crystal; symmetry; functional; result; expt.
rhombohedral Mg₂FeRuO₆; R3, no. 146; r2SCAN+U; saturation magnetic polarisation J_s 0.23 T; -
CaH4P2O8; P-1; DFT (r2SCAN); heat of formation -2.02 eV/atom; formation enthalpy = -3121.3 kJ/mol, or -2.1567 eV/atom (298 K)
tetragonal Ba₂AuGa₇; P4̄m2, no. 115; DFT (r2SCAN); heat of formation -0.53 eV/atom; -
monoclinic Al(OH)₂Br·2H₂O; C2/c, no. 15; r2SCAN+rVV10 shifted to the HSE06 gap; "direct optical absorption onset E_onset at 1 μm⁻¹ 6.36 eV; calculated blueshift of the absorption onset from the bandgap 0.06 eV; direct optical absorption onset E_onset at 10 μm⁻¹ 6.97 eV; direct optical absorption coefficient α at λ = 589 nm 0.00 per μm; ideal solar cell efficiency η (thickness L = 0.5 μm, direct absorption) 0.0 %"; -
rhombohedral Pu₂RhCu₃; R3̄m, no. 166; DFT (r2SCAN); "distance between nearest copper atoms 2.55 angstrom; Rh–Cu nearest-neighbor distance 2.67 angstrom; Pu–Rh nearest-neighbor distance 2.99 angstrom"; -
hexagonal SrMn₃Ge₂; P6₃/mmc, no. 194; DFT (r2SCAN); net magnetization 0.58 μ_B/atom; -
monoclinic ZrOSCl₆; P2₁/c, no. 14; r2SCAN+rVV10; electron effective mass 3.90 m_e; -
monoclinic ZrPdZn₁₁; C2/m, no. 12; DFT (r2SCAN); "EFG V_zz (Zr) -2.04 ×10²¹ V/m²; quadrupole asymmetry parameter for zirconium 0.01; magnitude of C_Q(Zr) 8.67 MHz; highest NQR transition frequency for Zr 2.60 MHz; EFG V_zz (Pd) -1.93 ×10²¹ V/m²; quadrupole asymmetry parameter for palladium 0.26"; -